Calculated properties

1. Ga2NbTi3 in P4/mmm, tetragonal: r2SCAN unscreened plasma energy of the conduction electrons 3.76 eV, minimum unscreened plasma energy over polarizations 1.86 eV, lowest plasmon excitation energy 17.73 eV, total solar absorptance of an opaque surface 42 %, light transmittance τv of a 10 nm layer 19 %, spectral width of the indefinite-permittivity range 0.00 eV